{"compound": "shorted capacitor of monoclinic (P21/c) HfO2 (001) between Si-ended CoSi2(001) electrodes", "system": "8 cation planes thick, clamped to the polar phase's lattice, twofold axis a along the polar phase's long axis, fluorite-type CoSi2 strained to fit the film, abrupt single-domain model", "method": "r²SCAN+rVV10", "remark": "not checked against measurements", "minimum principal strain of the electrode matched to the film (tensile positive) [%]": -5.6, "highest eigenvalue of the in-plane strain tensor of the electrode matched to the film (tension positive) [%]": -1.6}
{"compound": "layered hexagonal (held flat) Ga0.75Sc0.25N with Lu on 12.5% of the cation sites", "system": "stress-free, one quasi-random Ga30Sc12Lu6N48 cell", "method": "r²SCAN+rVV10", "effective CN of N": 4.1, "average bond length l_av of N [angstrom]": 2.050}
{"compound": "dissociation of adsorbed AlH(CH3)2F into Al(CH3)2F* and H* on Al-terminated Al3Ti(110)", "method": "harmonic transition-state theory on RPBE//rev-vdW-DF2", "log10 of the forward rate constant in s⁻¹ at 200 °C": 8.0, "log10 of the forward rate constant in s⁻¹ at 300 °C": 8.7, "log10 of the forward rate constant in s⁻¹ at 400 °C": 9.2, "log10 k_b (s⁻¹ per site, unit coverages) at 300 °C": 11.3}
{"compound": "gaseous GeMe", "system": "name: methylgermanium", "method": "binary-encounter-Bethe (BEB) theory on Hartree-Fock orbitals with an ωB97M-V threshold", "remark": "not checked against measurements", "Maxwellian-averaged ionization rate coefficient at an electron temperature of 2 eV [m³/s]": 1e-15, "Maxwellian-averaged ionization rate coefficient at an electron temperature of 3 eV [m³/s]": 4.7e-15, "Maxwellian-averaged ionization rate coefficient at an electron temperature of 5 eV [m³/s]": 2e-14, "Maxwellian-averaged ionization rate coefficient at an electron temperature of 10 eV [m³/s]": 7.3e-14}
{"compound": "diffusion of C in bulk bcc Nb", "method": "RPBE", "remark": "the same calculation in r2SCAN missed its lab check", "migration barrier of the interstitial C [eV]": 1.35}
{"compound": "amorphous In-Ga-Zn oxide (In:Ga:Zn = 1:3:6)", "system": "Zn atom (bonded to 4 O; 3.50 Å from the defect) at an O vacancy holding one H (charge -1; as H on metal; the missing O was bonded to 1 In, 1 Ga and 1 Zn; nearest metals Ga at 2.1 Å, Zn at 2.3 Å, Zn at 3.1 Å, In at 3.4 Å and Zn at 3.5 Å)", "method": "LAK on r²SCAN geometries", "remark": "such values missed their lab check; a learned potential made the glass; it may ionize in a larger cell; metals trap two of the electrons, and in HSE06 such forms are almost never as stable as charge +1", "nuclear quadrupole coupling constant C_Q of ⁶⁷Zn [MHz]": 21.1}
{"compound": "gas-phase O-loss channel [ReO2F]⁺ → [ReOF]⁺ + O", "method": "ωB97M-V//ωB97X-D3(BJ)", "remark": "not checked against measurements", "dissociation energy D_0 [eV]": 5.70}
{"compound": "the aqueous equilibrium [ReO3(OH)(H2O)] + Cl⁻ + H⁺ ⇌ [ReO3Cl(H2O)2]", "method": "PBE0-D3(BJ)/SMD//B3LYP-D4 with no outer waters and a literature proton hydration energy", "remark": "not checked against measurements, and ωB97M-V/SMD's mean absolute error on binding constants is 8.1 log units", "log K value for the reaction at 25 °C": 2.2}